Simulation summary

crystal; symmetry; functional; average P-site bond length (8 nearest neighbors) [Å]
GaInPSb; C2/m; PBEsol; 2.932